First-principles data

Formula & Space group & Method & Remark & Formation energy [eV atom⁻¹] & observed \\
\hline
BaCaTaNbO6 & F-43m & SCAN+rVV10 & - & -3.15 & - \\
Au$_{3}$Cu intermetallic & Pmmn & HSE06 hybrid DFT & - & -0.03 & Au3Cu (phase not stated): formation enthalpy = -16.1 kJ/mol (298 K) \\
UAu2Sn & R-3m & r2SCAN meta-GGA & doubtful: it includes the strain energy of another functional's geometry & -0.37 & - \\
Lu$_{2}$CS & R-3m & PET-MAD-S 1.6 (machine-learned potential) & - & -1.62 & - \\
Ru$_{3}$Ir$_{2}$Cu$_{2}$ intermetallic & R-3m & DFT-LDA & doubtful: it includes the strain energy of another functional's geometry & 0.16 & - \\
Nb$_{5}$Cr$_{3}$ intermetallic & P4/mmm & PET-OMat-S (machine-learned potential) & - & 0.06 & - \\
PbZn2SeTe2 & P3m1 & SevenNet-0 (machine-learned potential) & - & -0.46 & - \\
hafnium ruthenium bromide (HfRuBr$_{6}$) & P-31m & r2SCAN meta-GGA & doubtful: it includes the strain energy of another functional's geometry & -1.27 & - \\
TaMo$_{6}$Cr intermetallic & Cm & r2SCAN meta-GGA & - & 0.02 & - \\
ZrNiGa intermetallic & P6$_{3}$/mmc & revTPSS & doubtful: it includes the strain energy of another functional's geometry & -0.62 & - \\
MgY$_{2}$Ag intermetallic & Fm-3m & r2SCAN meta-GGA & - & -0.18 & - \\
barium strontium oxide (BaSr$_{5}$O$_{6}$) & C2/m & MACE-MPA-0 (machine-learned potential) & - & -2.80 & - \\
NbMo$_{6}$ intermetallic & R-3m & MACE-MPA-0 (machine-learned potential) & - & -0.06 & - \\
Au2Al2C3 & R3m & r2SCAN meta-GGA & - & 0.75 & - \\
barium strontium magnesium silicide (Ba$_{4}$Sr$_{3}$MgSi$_{4}$) & Pm & HSE06 hybrid DFT & - & -0.39 & - \\
Cd$_{5}$Zn$_{3}$K$_{2}$P$_{2}$As$_{4}$ & Fmm2 & r2SCAN meta-GGA & - & -0.30 & - \\
LiAg3Cd2Ge2S4Se4 & C2 & HSE06 hybrid DFT & - & -0.54 & - \\
titanium tantalum silicide (Ti$_{2}$Ta$_{3}$Si$_{4}$) & P2$_{1}$/c & DFT (PBEsol) & - & -0.72 & - \\
MoSn2S3Se3 & R3 & MACE-MPA-0 (machine-learned potential) & doubtful: it includes the strain energy of another functional's geometry & -0.39 & - \\
CaSnC2O6 & R-3 & TM & - & -1.82 & - \\
AlGaRh$_{2}$Fe$_{2}$Ti$_{2}$ & P-4m2 & RPA@r²SCAN & doubtful: it includes the strain energy of another functional's geometry & -0.71 & - \\
LaPd2GeSb & P4/nmm & HSE06 hybrid DFT & doubtful: it includes the strain energy of another functional's geometry & -1.09 & - \\
ScOs$_{2}$ intermetallic & Fd-3m & r2SCAN meta-GGA & - & -0.36 & - \\
PbGaAlZnLa & P4mm & PET-OMAD-S (machine-learned potential) & doubtful: it relaxed to a cell whose proportions differ from the given one's by over 8% & -0.25 & - \\